[HISS] interstitial H near the interface of SiO2 on relaxed Si0.5Ge0.5(001), 8.6 Å into the Si0.5Ge0.5 from interface 1, bonded to 2 Si at charge +1, bonded to 1 Si at charge -1 (remark: one site in one model; the same calculation in HSE06 missed its lab check): effective correlation energy U_eff at charge state 0 = -0.51 eV
[r2SCAN] As vacancy in the interfacial region of pseudomorphic In0.5Ga0.5As on InP(001), 6.6 Å into the In0.5Ga0.5As from interface 1, at a site bonded to 2 Ga + 2 In (remark: one site in one model; the defect moves or rebonds away from this site; not converged with the cell's size; the same calculation in HSE06 missed its lab check): effective correlation energy U_eff at charge state -2 = -0.12 eV
[r2SCAN] Si substituting for C close to the interface between SiO2 and 4H-SiC(1-100), 2.1 Å into the 4H-SiC from interface 2, at a site bonded to 4 Si (remark: one site in one model; includes a wider rearrangement of the stack; its depth differs with its charge; the same calculation in HSE06 missed its lab check): effective correlation energy U_eff at charge state +2 = 1.11 eV, effective correlation energy U_eff at charge state +1 = -0.58 eV
[TASK] interstitial H atom in the vicinity of the a-Al2O3/a-SiO2 interface, 4.7 Å into the amorphous SiO2 from interface 1, bonded to 1 O at charge +1, bonded to 1 Si at charge -1 (remark: one site in one model; includes a wider rearrangement of the stack; the H stays a proton, with its electrons on the stack's own atoms; not converged with the cell's size; the same calculation in HSE06 missed its lab check): effective correlation energy U_eff at charge state 0 = -0.80 eV
[HSE06] As vacancy in the interfacial region of pseudomorphic Al0.25Ga0.75As on GaAs(001), 3.5 Å into the GaAs from interface 1, at a site bonded to 4 Ga (remark: one site in one model; the defect moves or rebonds away from this site; not converged with the cell's size; this method missed its lab check): effective correlation energy U_eff at charge state -1 = 0.58 eV, effective correlation energy U_eff at charge state -2 = -0.46 eV
[HISS] zinc substituting for silicon near the interface of amorphous SiO2 on amorphous InGaZnO4, 1.0 Å into the amorphous SiO2 from interface 1, at a site bonded to 4 O (remark: one site in one model; includes a wider rearrangement of the stack; involves a charge at which the stack's own anions bond to each other; not converged with the cell's size; the same calculation in HSE06 missed its lab check): effective correlation energy U_eff at charge state +1 = 2.00 eV, effective correlation energy U_eff at charge state 0 = -2.45 eV
[r2SCAN] carbon interstitial (C_i) in the vicinity of the Al2O3–4H-SiC(0001) interface, 3.1 Å into the amorphous Al2O3 from interface 1, the Si face, (0001), of 4H-SiC against Al2O3, bonded to 1 Al + 2 O at charge +2, bonded to 4 Al at charge -4 (remark: one site in one model; its depth differs with its charge; the same calculation in HSE06 missed its lab check): effective correlation energy U_eff at charge state +1 = -0.05 eV, effective correlation energy U_eff at charge state 0 = 0.81 eV
[TASK] Si monovacancy near the interface between Si3N4 and Si(001), 9.3 Å into the Si from interface 1, at a site bonded to 4 Si (remark: one site in one model; a nearby site is lower; a lower state of another sort isn't counted; the defect moves or rebonds away from this site; the same calculation in HSE06 missed its lab check): effective correlation energy U_eff at charge state 0 = 0.46 eV
[HISS] gallium substituting for hafnium near the interface of amorphous HfO2 on amorphous In3GaZn2O8, 0.1 Å into the amorphous In3GaZn2O8 from interface 1, at a site bonded to 6 O (remark: one site in one model; involves a charge at which the stack's own anions bond to each other; the same calculation in HSE06 missed its lab check): effective correlation energy U_eff at charge state 0 = -0.87 eV
[TASK] interstitial O atom in the vicinity of the a-Al2O3/a-InGa3Zn2O8 interface, 1.9 Å into the amorphous InGa3Zn2O8 from interface 1, bonded to 2 Ga + 1 Zn at charge +1, bonded to 1 Ga + 1 In + 1 Zn at charge -2 (remark: one site in one model; the defect moves or rebonds away from this site; its depth differs with its charge; the same calculation in HSE06 missed its lab check): effective correlation energy U_eff at charge state 0 = 0.96 eV
[HISS] an O vacancy near the interface of amorphous HfO2 on monolayer WSe2, 2.0 Å into the amorphous HfO2 from interface 1, at a site bonded to 3 Hf (remark: one site in one model; the defect moves or rebonds away from this site; includes a wider rearrangement of the stack; a lower structure may be missing; the same calculation in HSE06 missed its lab check): effective correlation energy U_eff at charge state +1 = -0.43 eV
[r2SCAN] interstitial O2 molecule in amorphous In-Ga-Zn oxide (In:Ga:Zn = 2:1:2), mean over sites beside voids (remark: a learned potential made the glass; not checked against measurements, and a related check on crystals missed): effective correlation energy U = 0.15 eV
[TASK] a Ga vacancy near the interface of pseudomorphic Al0.25Ga0.75N on GaN(0001), 1.6 Å into the Al0.25Ga0.75N from interface 1, the Ga face, (0001), of GaN against Al0.25Ga0.75N, at a site bonded to 4 N (remark: one site in one model; the defect moves or rebonds away from this site; a broken-symmetry spin state; the same calculation in HSE06 missed its lab check): effective correlation energy U_eff at charge state +2 = -0.58 eV, effective correlation energy U_eff at charge state +1 = 0.12 eV
[HSE06] vacant O site near the junction of Al2O3 with the (001) surface of Si, 0.5 Å into the amorphous Al2O3 from interface 2, the lower (001) face of Si against Al2O3, at a site bonded to 1 Al + 1 Si (remark: one site in one model; includes a wider rearrangement of the stack; not converged with the cell's size; a lower structure may be missing; this method missed its lab check): effective correlation energy U_eff at charge state +1 = -1.57 eV
[HSE06+D3(BJ)] O vacancy near the interface of amorphous Al2O3 on one-layer WSe2, 3.8 Å into the amorphous Al2O3 from interface 2, at a site bonded to 3 Al (remark: one site in one model; a nearby site is lower; a lower state of another sort isn't counted; not converged with the cell's size; a lower structure may be missing; this method missed its lab check): effective correlation energy U_eff at charge state +1 = -0.80 eV
[TASK] near-interface W vacancy in the amorphous HfO2/monolayer WS2 stack, 3.1 Å into the monolayer WS2 from interface 2, at a site bonded to 6 S (remark: one site in one model; includes a wider rearrangement of the stack; the carrier is trapped on other atoms nearby; not converged with the cell's size; the same calculation in HSE06 missed its lab check): effective correlation energy U_eff at charge state +2 = 0.59 eV
[HISS] near-interface As vacancy at Al2O3 on As-terminated In0.5Ga0.5As(001), 3.8 Å into the In0.5Ga0.5As from interface 1, the upper As-terminated (001) face of In0.5Ga0.5As against Al2O3, at a site bonded to 2 Ga + 2 In (remark: one site in one model; the defect moves or rebonds away from this site; includes a wider rearrangement of the stack; not converged with the cell's size; the same calculation in HSE06 missed its lab check): effective correlation energy U_eff at charge state -2 = -0.73 eV
[HSE06] nitrogen substituting for oxygen near the interface of amorphous Al2O3 on amorphous InGaZnO4, 5.2 Å into the amorphous Al2O3 from interface 2, at a site bonded to 3 Al (remark: one site in one model; includes a wider rearrangement of the stack; not converged with the cell's size; an unsure charge correction; this method missed its lab check): effective correlation energy U_eff at charge state +2 = 0.38 eV
[r2SCAN] near-interface V_O, a-Al2O3 on bixbyite In2O3(001), 5.1 Å into the amorphous Al2O3 from interface 2, at a site bonded to 3 Al (remark: one site in one model; a nearby site is lower; a lower state of another sort isn't counted; the defect moves or rebonds away from this site; a lower structure may be missing; the same calculation in HSE06 missed its lab check): effective correlation energy U_eff at charge state +1 = -0.74 eV
[TASK] interstitial H near the interface of Al2SiO5 on GaN(0001), 5.0 Å into the amorphous Al2SiO5 from interface 1, the Ga face, (0001), of GaN against Al2SiO5, bonded to 1 O at charge +1, bonded to 1 Si at charge -1 (remark: one site in one model; the H stays a proton, with its electrons on the stack's own atoms; the same calculation in HSE06 missed its lab check): effective correlation energy U_eff at charge state 0 = -4.17 eV
[HISS] an O vacancy near the interface of amorphous ZrO2 on amorphous SiO2, 5.7 Å into the amorphous ZrO2 from interface 2, at a site bonded to 3 Zr (remark: one site in one model; the same calculation in HSE06 missed its lab check): effective correlation energy U_eff at charge state 0 = 1.25 eV, effective correlation energy U_eff at charge state -1 = 0.16 eV
[HISS] dangling bond on an N atom bonded to two Si and one Ga, near Si3N4/polar-GaN interfaces, 1.3 Å into the amorphous Si3N4 from interface 1, the Ga face, (0001), of GaN against Si3N4 (remark: one site in one model; the carrier is trapped on other atoms nearby; involves a charge at which the stack's own anions bond to each other; the same calculation in HSE06 missed its lab check): effective correlation energy U_eff at charge state 0 = 0.30 eV
[r2SCAN] a Ga vacancy near the interface of pseudomorphic Al0.5Ga0.5N on GaN(0001), 1.0 Å into the GaN from interface 1, the Ga face, (0001), of GaN against Al0.5Ga0.5N, at a site bonded to 4 N (remark: one site in one model; the same calculation in HSE06 missed its lab check): effective correlation energy U_eff at charge state -1 = 0.42 eV, effective correlation energy U_eff at charge state -2 = 0.41 eV
[HISS] Si monovacancy near the interface between Si2N2O and Si(001), 2.3 Å into the Si from interface 1, at a site bonded to 4 Si (remark: one site in one model; a nearby site is lower; a lower state of another sort isn't counted; includes a wider rearrangement of the stack; the same calculation in HSE06 missed its lab check): effective correlation energy U_eff at charge state 0 = 0.72 eV